Computed values

Q: What does PBEsol ΔSCF on r2SCAN+rVV10 geometries give for a C atom (in C2H7HfO2; bonded to 3 H and O; one of 2 alike) of the adsorbed product of the step O-Hf(OMe)3* → O-HfH(OMe)2* + H2C=O (earlier: Hf(OMe)4 monomer binds at O-H and loses OMe as MeOH) on α-cristobalite SiO$_2$(101) surface with 4.9 single silanol groups per nm² (areal coverage of 0.61 per square nanometer) (remark: not checked against measurements; the product may have lower forms)?
A: The C 1s core-level shift vs. C bonded to 3 H and O in gaseous hafnium tetramethoxide is -0.19 eV.

Q: What does PBEsol ΔSCF on r2SCAN+rVV10 geometries give for a C atom (in C10H9ClHf; bonded to 2 C and Hf, and to 2 Mo of the surface) of reacted HfCp2Cl2 (split into C10H9ClHf (on Mo), H (on Mo) and Cl (on Mo)) on bare Mo(110) surface (areal coverage of 0.89 per square nanometer) (remark: not checked against measurements; other products may be lower)?
A: The core-level C 1s binding-energy shift (relative to C bonded to H, 2 C and Hf in gaseous HfCp2Cl2, after adding the adsorbate-free surface's work function) is -1.38 eV.

Task: estimate the PBEsol ΔSCF on r2SCAN+rVV10 geometries result for a C atom (in C11H24HfN3; bonded to 3 H and N; one of 6 alike) of reacted HfCp(NMe2)3 (split into C9H17HfN2 (on O) and C2H7N (with H from the slab, with no bond to the surface)) on a-HfO$_2$ (6.7 OH/nm²) (areal coverage of 0.84 per square nanometer) (remark: not checked against measurements; one small patch, and a learned potential made the glass; other products may be lower).
Answer: ΔE$_B$(C 1s) relative to C bound to one N and 3 H in gaseous (C5H5)Hf[N(CH3)2]3 -1.42 eV

Task: estimate the HSE06 ΔSCF on r2SCAN+rVV10 geometries result for a C atom (in a molecule with no bond to the surface; bonded to 3 H and Si; C-Si 1.84 Å) of intact adsorbed SiMe3Cl on a-Al$_2$O$_3$ (7.2 OH/nm²) (areal coverage of 0.90 per square nanometer) (remark: not checked against measurements; one small patch, and a learned potential made the glass; the surface is metastable, as it has a lower form; at best metastable, as a reacted form is lower).
Answer: C 1s BE shift referenced to C attached to 3 H and one Si in chlorotrimethylsilane vapor -1.59 eV

Q: What does HSE06 ΔSCF on r2SCAN+rVV10 geometries give for a C atom (in CH3S; bonded to 3 H and S) of reacted MeSH (split into CH3S (on Si) and H (on Si)) on bare Si(100) p(2×2) surface with tilted dimers (areal coverage of 0.85 per square nanometer) (remark: not checked against measurements; other products may be lower)?
A: The core-level C 1s binding-energy shift (relative to C bonded to 3 H and S in gaseous MeSH) is -1.50 eV.

Q: What does PBEsol ΔSCF on r2SCAN+rVV10 geometries give for a C atom (in C2H6N; bonded to 3 H and N; C-N 1.45 Å) of the adsorbed product of the step Ta(NMe2)5 → Ta(NMe2)4* + NMe2* on bare Ru(0001) surface (areal coverage of 0.99 per square nanometer) (remark: not checked against measurements; the product may have lower forms)?
A: The C 1s binding energy shift relative to C bonded to 3 H and N in gas-phase Ta(NMe2)5, with the work function of the adsorbate-free surface added is 0.20 eV.